First-principles data

H in an interstitial position adjacent to a Sb monovacancy in GaSb (charge 0, Cs symmetry, local vibrational mode: the 3rd highest of 3, a bend or wag of H across its bond to Ga) was studied in r²SCAN, where its deuterium isotopic shift Δν in the harmonic approximation (D substituted for the defect H) equals -135.7 cm-1 and its harmonic frequency ratio r = ω(H)/ω(D) for deuterium substitution of the defect's hydrogen equals 1.397.

The reaction Ca* + 2 F* + 2 SiH4(g) → Ca vacancy + CaH2(g) + 2 SiH3F(g) at a top Ca atom (originally bonded to 7 F) on CaF₂ surface with (111) orientation (lateral cell area of 1.52 nm²) was studied in HSE06-D3(BJ)//r2SCAN+rVV10 (remark: r2SCAN+rVV10 missed its lab check on which materials etch), where its overall reaction energy, normalised to the number of atoms removed equals 8.77 eV.

Within r2SCAN+rVV10//rev-vdW-DF2, CH3CHI adsorbed on Rh(111) precovered with 1.9 (EtCp) per nm² (1.57 nm² cell) (remark: the same calculation in rev-vdW-DF2 missed its lab check on clean surfaces; the slab's lower magnetic state isn't used) is found to have a formation energy (gas-phase references: CH₄, HI, H₂) of 0.92 eV.

Within DD-r2SCAN, substitutional Hf on the Al site adjacent to substitutional Hf on the Al site in AlN (most stable configuration of each charge state) (remark: not checked against measurements) is found to have a lowest principal elastic dipole moment at charge +1 and E_F = E_v (positive sign: defect expands the lattice) of 21.1 eV, an intermediate principal value of the elastic dipole tensor (positive = expansive) for charge state +1, Fermi level at the VBM of 24.1 eV and a largest eigenvalue of the defect force-dipole tensor at charge +1, with the Fermi level at the valence band edge (positive when the defect expands the lattice) of 25.6 eV.

An O atom (bonded to 1 In and 2 Ga; 2.99 Å from the defect) at an O vacancy holding one H (charge +1; as H on metal; the missing O was bonded to 3 Ga; nearest metals Ga at 1.9 Å, Ga at 2.2 Å, Ga at 2.5 Å, Ga at 3.4 Å and Ga at 3.4 Å) in amorphous ternary oxide containing indium and gallium in a mole ratio of 1 to 5 was studied in LAK on r2SCAN geometries (remark: such values missed their lab check; a learned potential made the glass; includes a lasting rearrangement of the glass; the sign means little, as η is near 1), where its NQCC C_Q for ¹⁷O equals 4.05 MHz.

Within harmonic transition-state theory on r2SCAN+rVV10//rev-vdW-DF2, the reaction Co(Me-amd)2* → Co(Me-amd)* + Me-amd* on Co/Si-terminated CoSi(100) precovered with 14.1 Si per nm² (1.56 nm² cell, Me-amd: N,N'-dimethylacetamidinate) (remark: the same calculation in rev-vdW-DF2 missed its lab check on clean surfaces' barriers; the barrier may be far too high, as the path may not begin at the reactant's lowest pose; the surface itself rearranges; the energy of spin polarization is rev-vdW-DF2's; the saddle is mainly another motion than the bond's breaking; the slab's lower magnetic state isn't used; may be too fast, as any rise to the separated fragments isn't counted; may be bound too weakly, as this method favours another spin; DFT didn't follow the whole path) is found to have a log10 of the reactive sticking coefficient at 300 °C of 0.0.

Within r2SCAN molecular dynamics, the recoil ejection of HfCl from the surface of chlorinated monoclinic HfO₂(1̄11) with 2.3 terminal Cl per nm² and 6.9 bridging Cl per nm² (22.87 eV recoil along the outward surface normal applied to HfCl as a unit, bridging ligands included, 4 Hf-O, 2 Hf-Cl and 2 Cl-Hf surface bonds, Hf 2.16 Å beneath the topmost atom, 1.31 nm² supercell, T = 0 K, single MD trajectory, fragment taken as the kicked atoms with any ligands carried along, less any that detached) (remark: may be off, as the trajectory didn't conserve energy well) is found to have a retarding force on the leaving fragment at 13.06 fs of 5.78 eV/Å, a retarding force on the leaving fragment at 23.65 fs of 5.39 eV/Å, a retarding force on the leaving fragment at 37.15 fs of 4.72 eV/Å, a retarding force on the leaving fragment at 51.36 fs of 6.01 eV/Å, a retarding force on the leaving fragment at 65.86 fs of 7.58 eV/Å and a retarding force on the leaving fragment at 85.14 fs of 8.97 eV/Å.

Within HSE, Mn on Si's site in zinc-blende SiGe (space group F-43m) (an ordered alloy, charge +1, spin 1, about Td symmetry, nucleus: Mn with 4 Ge at 2.51 Å, part of the defect and with the most spin) (remark: may be spin-contaminated) is found to have a N↑ − N↓ in the atom's Voronoi cell of 4.193 electrons, an integrated s spin density inside the atomic PAW sphere of 0.044 electrons, a site-projected net spin of p character (PAW sphere) of -0.025 electrons and a d-orbital spin population in the atom's PAW sphere of 3.995 electrons.

Ge on Cu's site in amorphous Cu50Zr50 (mean over sites) was studied in PBEsol on r2SCAN geometries (remark: not checked against measurements; a learned potential made the glass; only 2 sites gave a value; sites were chosen for an easy hop of the host's atom), where its defect-pair binding energy with a neighbouring V_Cu (positive: attractive, negative: repulsive) equals 0.05 eV.

Within HISS, a vacant O site near the interface of (001)-oriented monoclinic ZrO₂ on amorphous SiO₂ (0.8 Å into the monoclinic ZrO₂ layer from interface 2, 2-fold coordinated by Zr) (remark: one site in one model; the same calculation in HSE06 missed its lab check) is found to have an effective electron correlation energy, U_eff, of the defect in charge state +1 of 0.68 eV, an effective electron correlation energy, U_eff, of the defect in charge state 0 of 0.74 eV and an effective electron correlation energy, U_eff, of the defect in charge state -1 of 0.65 eV.

Substitutional N on the O site adjacent to substitutional Al on the Y site in cubic Y₂O₃ (charge +2, spin 1/2, on the Y site with 6 O at a mean 2.28 Å, about C1 symmetry, nucleus: Y with 6 O at 2.19 to 2.54 Å, 3.47 Å from the atom with the most spin) was studied in r2SCAN on HSE06 geometries, where its N↑ − N↓ in the atom's Voronoi cell equals 0.005 electrons.

Within r²SCAN, rock salt AlN with Li on 8.33% of the cation sites and V on 8.33% of the cation sites (stress-free, one quasi-random Al40Li4V4N48 cell) (remark: the same calculation in r2SCAN+rVV10 missed its lab check; a structure has almost no gap, so the k-mesh may be too coarse) is found to have an energy relative to the wurtzite phase of 145.7 meV per formula unit.